According to HSE06 + spin-orbit coupling, electrons in KAuO2 (space group Pmmm) has a peak τ-scaled power factor σS²/τ at 300 K of 10 ×10¹⁰ W/(m K² s), a peak τ-scaled power factor σS²/τ at 600 K of 31 ×10¹⁰ W/(m K² s) and a peak τ-scaled power factor σS²/τ at 900 K of 55 ×10¹⁰ W/(m K² s).

At the r2SCAN + spin-orbit coupling level, n-type carriers in langasite-type Ba<sub>3</sub>Ga<sub>3</sub>NbSi<sub>2</sub>O<sub>14</sub> shows a peak τ-scaled power factor σS²/τ at 300 K of 11 ×10¹⁰ W/(m K² s), a peak τ-scaled power factor σS²/τ at 600 K of 20 ×10¹⁰ W/(m K² s) and a peak τ-scaled power factor σS²/τ at 900 K of 22 ×10¹⁰ W/(m K² s).

According to r2SCAN + spin-orbit coupling, n-type carriers in tetragonal CsHF<sub>2</sub> has a peak τ-scaled power factor σS²/τ at 300 K of 3.1 ×10¹⁰ W/(m K² s), a peak τ-scaled power factor σS²/τ at 600 K of 8.5 ×10¹⁰ W/(m K² s) and a peak τ-scaled power factor σS²/τ at 900 K of 15 ×10¹⁰ W/(m K² s).

At the r2SCAN + spin-orbit coupling level, holes in half-Heusler HfPdSn (space group F-43m) (remark: The undoped crystal's own electrons and holes change the coefficient by 10 μV/K or more up to 10¹⁹ per cm³ at 600 K and up to 10²⁰ at 900 K, and the second set's often at heavier doping and lower temperature too. Those values, of which some even have their sign reversed, hang on the gap, and on giving electrons and holes the same relaxation time. HSE06 gives these bands a gap of 0.57 eV) shows a peak τ-scaled power factor σS²/τ at 300 K of 16 ×10¹⁰ W/(m K² s), a peak τ-scaled power factor σS²/τ at 600 K of 41 ×10¹⁰ W/(m K² s) and a peak τ-scaled power factor σS²/τ at 900 K of 68 ×10¹⁰ W/(m K² s).

At the r2SCAN + spin-orbit coupling level, n-type carriers in zinc iridium sulfide ZnIr<sub>2</sub>S<sub>4</sub> (space group No. 227) (remark: The undoped crystal's own electrons and holes change the coefficient by 10 μV/K or more up to 10¹⁸ per cm³ at 900 K, and the second set's often at heavier doping and lower temperature too. Those values hang on the gap, and on giving electrons and holes the same relaxation time. r2SCAN usually makes a gap too narrow. HSE06 gives these bands a gap of 2.13 eV) shows a peak τ-scaled power factor σS²/τ at 300 K of 30 ×10¹⁰ W/(m K² s), a peak τ-scaled power factor σS²/τ at 600 K of 87 ×10¹⁰ W/(m K² s) and a peak τ-scaled power factor σS²/τ at 900 K of 140 ×10¹⁰ W/(m K² s).

At the HSE06 + spin-orbit coupling level, p-type transport in B2 Mg1 O6 Pt1 (space group No. 148) shows a peak τ-scaled power factor σS²/τ at 300 K of 27 ×10¹⁰ W/(m K² s), a peak τ-scaled power factor σS²/τ at 600 K of 35 ×10¹⁰ W/(m K² s) and a peak τ-scaled power factor σS²/τ at 900 K of 34 ×10¹⁰ W/(m K² s).

According to r2SCAN + spin-orbit coupling, n-type carriers in C40 CrSi<sub>2</sub> (remark: The undoped crystal's own electrons and holes change the coefficient by 10 μV/K or more up to 10¹⁹ per cm³ at 600 K and up to 10²⁰ at 900 K, and the second set's often at heavier doping and lower temperature too. Those values, of which some even have their sign reversed, hang on the gap, and on giving electrons and holes the same relaxation time. HSE06 gives these bands a gap of 1.37 eV) has a peak τ-scaled power factor σS²/τ at 300 K of 11 ×10¹⁰ W/(m K² s), a peak τ-scaled power factor σS²/τ at 600 K of 30 ×10¹⁰ W/(m K² s) and a peak τ-scaled power factor σS²/τ at 900 K of 47 ×10¹⁰ W/(m K² s).

According to HSE06 + spin-orbit coupling, p-type transport in Ag2 Ge1 S3 (space group No. 44) has a peak τ-scaled power factor σS²/τ at 300 K of 9.8 ×10¹⁰ W/(m K² s), a peak τ-scaled power factor σS²/τ at 600 K of 20 ×10¹⁰ W/(m K² s) and a peak τ-scaled power factor σS²/τ at 900 K of 26 ×10¹⁰ W/(m K² s).